aqueous Si-N scission with OH⁻ as the etching species (SiF3-N(CH3)SiH3 cluster for SiCN) (1 M etchant, 3 more waters treated explicitly, associative channel, distinct from the lowest-lying path found) was studied in r2SCAN-D4/SMD//B3LYP-D4 (remark: this method missed its lab check; ωB97M-V's Si-N barriers are far below those from measured etch rates), where its activation free energy at 25 °C (largest rise from the reactants or any earlier minimum) equals 40.6 kJ/mol.
Within ωB97M-V/SMD//B3LYP-D4, the oxidation by aqueous H2O2 plus HF of the Si-Si back bond of Si(OH)2-Si on an edge of an H-capped Si10 cluster ((100) model) (extra explicit H2O: 3, etchant: 1 M and preassociated, oxidation: multistep) (remark: this method missed its lab check) is found to have an activation free energy at 25 °C (largest rise from the reactants or any earlier minimum) of 85.6 kJ/mol and a log10 of the pseudo-first-order Eyring rate constant per bond in s⁻¹ at 25 °C and 1 mol/L preassociated etchant of -2.2.
Within r2SCAN-D4/SMD//B3LYP-D4, aq. Br2 oxidation of AlCl2(H2O)-AsH2 (Al-As bond, AlAs cluster model) (extra explicit H2O: 3, etchant: 1 mol/L, reaction type: multistep oxidation) (remark: this method missed its lab check; rough, as its top isn't a saddle; the metal has fewer neighbors than in many solids, so may react far more easily than its film; the metal may hold too few waters; ωB97M-V's barriers on metals are below measured ones) is found to have an activation free energy at 25 °C (largest rise from the reactants or any earlier minimum) of 2.6 kJ/mol and a log₁₀(k_TST/s⁻¹) per bond (25 °C, [etchant] = 1 M) of 12.3.
the oxidation of the Ge–Ge bond in the germanium cluster model GeHF2–GeH3 by HO2⁻ in aqueous solution (alternative path (not the lowest found) via multi-step oxidation, 3 extra explicit waters, 1 M etchant) was studied in PBE0-D3(BJ)/SMD//B3LYP-D4 (remark: this method missed its lab check; rough, as a constrained structure stands in for a saddle; ωB97M-V's barriers for Ge and SiGe are far above those from measured etch rates), where its activation free energy at 25 °C (largest rise from the reactants or any earlier minimum) equals 104.1 kJ/mol.
F⁻-induced Si–N bond scission in Si(NH2)3-NH2 (a cluster representing silicon nitride) in water (2 added explicit waters, c(etchant) = 1 mol/L, along the associative path) was studied in ωB97M-V/SMD//B3LYP-D4 (remark: this method missed its lab check; ωB97M-V's Si-N barriers are far below those from measured etch rates), where its activation free energy at 25 °C (largest rise from the reactants or any earlier minimum) equals 65.4 kJ/mol, its log₁₀(k_TST/s⁻¹) per bond (25 °C, [etchant] = 1 M) equals 1.3 and its log10 k_Eyring (second order, per bond, k in L mol⁻¹ s⁻¹, dilute limit, 25 °C) equals 1.3.
Within ωB97M-V/SMD//B3LYP-D4, the splitting of Si(CH2SiH3)(OH)2-NHSiH3 (model cluster for SiCN) at its Si–N bond by aqueous HF with two etchant molecules taking part (microsolvated by 3 additional H2O, c(preassociated etchant) = 1 mol/L, associative path) (remark: this method missed its lab check; ωB97M-V's Si-N barriers are far below those from measured etch rates) is found to have an activation free energy at 25 °C (largest rise from the reactants or any earlier minimum) of 40.6 kJ/mol and a log10 of the pseudo-first-order Eyring rate constant per bond in s⁻¹ at 25 °C and 1 mol/L preassociated etchant of 5.7.
aqueous H3O⁺ attack on the Si-O bond of the Si(CH2CH2CF3)(CH3)2-OSiH3 cluster (silylated oxide or low-k film model) by acid hydrolysis (with 3 extra explicit water molecules and 1 M etchant, via a direct route with no adduct, other than the lowest route identified) was studied in ωB97M-V/C-PCM//B3LYP-D4 (remark: this method missed its lab check; probably too high, as the hydronium must stay beside the bond), where its activation free energy at 25 °C (largest rise from the reactants or any earlier minimum) equals 113.0 kJ/mol.
Within LC-ωPBE-D3(BJ)/SMD//B3LYP-D4, the aqueous cleavage of the Hf-N bond of Hf(OH)3-NHHf(OH)3 (a cluster model of the oxidised surface of a nitride of Hf) by H2O2 (keeping its O-O bond) (3 further explicit waters, etchant at 1 mol/L, a path on which the metal first binds the new group) (remark: this method missed its lab check; the metal has fewer neighbors than in many solids, so may react far more easily than its film; the metal may hold too few waters; ωB97M-V's barriers on metals are below measured ones; forms with a further bridge, which can be much lower, were left out) is found to have an activation free energy at 25 °C (largest rise from the reactants or any earlier minimum) of 71.4 kJ/mol and a log₁₀(k_TST/s⁻¹) per bond (25 °C, [etchant] = 1 M) of 0.3.